Formula & Symmetry & Method & Remark & Result & experiment \\
\hline
monoclinic C$_{2}$H$_{6}$N$_{4}$S$_{2}$ (2,5-dithiobiurea) & C2/c & r²SCAN+rVV10 & - & nearest neighbours (H–N) 1.01 Å; nearest neighbours (C–N) 1.32 Å; nearest neighbours (C–S) 1.69 Å & - \\
tetragonal La$_{2}$ScZn$_{3}$Ga$_{4}$ & P$\bar{4}$m2 & DFT-r2SCAN & - & states at the Fermi level per eV per atom of its element (La 5d) 0.43; states at the Fermi level per eV per atom of its element (La 4f) 0.070; states at the Fermi level per eV per atom of its element (Sc 3d) 0.69; states at the Fermi level per eV per atom of its element (Zn 3d) 0.014; states at the Fermi level per eV per atom of its element (Ga 4s) 0.023; states at the Fermi level per eV per atom of its element (Ga 4p) 0.31 & - \\
Cs3Pu3SnS8 & R-3m & r²SCAN+rVV10 & - & sizes of spin moments (with spin-orbit coupling, Pu) 4.42 μB; net spin moment (with spin-orbit coupling) 13.99 μB per formula unit & - \\
La2Cu2Al & Immm & DFT-r2SCAN & metallic, and in good metals electrons carry most of the heat & bulk over shear modulus 3.51; longitudinal sound speed 3.48 km/s; transverse sound speed 1.58 km/s; mean sound speed 1.78 km/s; Debye temperature 188 K; minimum lattice thermal conductivity 0.46 W/(m K) & - \\
orthorhombic CsLiAmO$_{3}$ & Cmcm & DFT-r2SCAN & - & states at the Fermi level per eV per atom of its element (Am 6d) 0.050; states at the Fermi level per eV per atom of its element (Am 5f) 1.30; states at the Fermi level per eV per atom of its element (O 2p) 0.13 & - \\
monoclinic Ba$_{3}$Pd$_{4}$Al$_{2}$ & C2/m & DFT-r2SCAN & - & width of hyperbolic range 0.00 eV; mean interband ε2 from 800 to 2500 nm 34 & - \\
monoclinic ScHf$_{2}$Zr$_{3}$N$_{6}$ & C2/m & DFT-r2SCAN & - & formation energy -2.0 eV/atom & - \\
trigonal KPrCr$_{2}$O$_{8}$ & P$\bar{3}$m1 & DFT-r2SCAN & - & field gradient Vzz (K) -1.62 ×10²¹ V/m²; field gradient's asymmetry (K) 0.00; quadrupole coupling size (K) 2.37 MHz; highest NQR line (K) 1.18 MHz; field gradient Vzz (Cr) -0.80 ×10²¹ V/m²; field gradient's asymmetry (Cr) 0.00 & - \\
monoclinic La$_{6}$Sn$_{2}$TeSe$_{3}$ & C2/m & r²SCAN+rVV10 & - & field gradient Vzz (Te) -3.86 ×10²¹ V/m²; field gradient's asymmetry (Te) 0.90 & - \\
Na3TcF8 & Pm-3m & DFT-HSE06 & - & calculated band gap 4.2 eV & - \\
tetragonal BaPtAuAs$_{2}$ & P4/nmm & DFT-r2SCAN & - & unscreened plasma energy of free electrons 3.88 eV; least unscreened plasma energy over polarisations 2.69 eV; lowest plasmon 12.46 eV; sunlight absorbed by an opaque piece 47 %; daylight through a 10 nm film 35 %; width of hyperbolic range 0.00 eV & - \\
cubic Ba$_{2}$YbIrO$_{6}$ & Fm$\bar{3}$m & DFT-r2SCAN & - & calculated band gap 0.0 eV & - \\
monoclinic GdI$_{4}$ & C2/m & r²SCAN+rVV10 & - & mean Bader basin volume (Gd) 18.2 Å³; mean Bader basin volume (I) 50.9 Å³ & - \\
triclinic CaVO$_{3}$ & P$\bar{1}$ & r²SCAN+U & - & net magnetic moment 0.2 μB/atom & - \\
monoclinic BaMg$_{9}$Al$_{3}$ & C2/m & DFT-r2SCAN & - & electrons outside the atoms per formula unit 0.72 & - \\
Th9PuO20 & P-1 & r²SCAN+U & - & formation energy -4.2 eV/atom & - \\
C8H9NO4S & P-1 & r²SCAN+rVV10 & - & calculated least direct gap slope with log volume -0.06 eV; hydrostatic bulk modulus 11.4 GPa & - \\
trigonal ZnS (zinc sulfide) & P3m1 & r²SCAN shifted to the HSE06 gap & - & refractive index at long wavelengths 2.28; electronic permittivity 5.21; refractive index at 589 nm 2.37; birefringence at long wavelengths 0.007; birefringence at 589 nm 0.009; Abbe number 20 & ZnS (phase not stated): refractive index 2.3 (approximate), electronic permittivity 5.13 (square of refractive index); ZnS (wurtzite, P63mc): size of the birefringence 0.02 \\
monoclinic C$_{14}$H$_{14}$N$_{2}$O$_{6}$Sn & C2/c & r²SCAN+rVV10 & - & distance to the next valence band 0.00 eV & - \\
rhombohedral Sc$_{4}$MgRh$_{2}$Pd & R$\bar{3}$m & DFT-r2SCAN & - & elastic constant (C11) 163 GPa; elastic constant (C12) 86.5 GPa; elastic constant (C13) 83.2 GPa; elastic constant (C33) 160 GPa; elastic constant (C44) 38.4 GPa; elastic constant (C14) -1.3 GPa & - \\
rhombohedral Y$_{8}$C$_{3}$NS$_{4}$ & R$\bar{3}$m & DFT-r2SCAN & - & reflectance (450 nm) 27 %; reflectance (550 nm) 28 %; reflectance (633 nm) 28 %; reflectance (650 nm) 28 % & - \\
cubic TaCoIrCu & F$\bar{4}$3m & DFT-r2SCAN & - & states at Fermi level with spin-orbit coupling 0.40 per eV per atom; cohesive energy with spin-orbit coupling 5.87 eV/atom & - \\
orthorhombic Sc$_{3}$Mg$_{4}$In & Immm & DFT-r2SCAN & - & electrons per atom (filled shells, Sc 3d) 2.0; band centre from the Fermi level (filled shells, Sc 3d) -1.08 eV; electrons per atom (filled shells, In 5s) 1.4; band centre from the Fermi level (filled shells, In 5s) -5.78 eV; electrons per atom (filled shells, In 5p) 3.1; band centre from the Fermi level (filled shells, In 5p) -2.09 eV & - \\
triclinic BaAgF$_{6}$ & P$\bar{1}$ & DFT-r2SCAN & - & hole mass (at 9° from [011]) 14 m_e; hole mass (at 26° from a) 25 m_e & - \\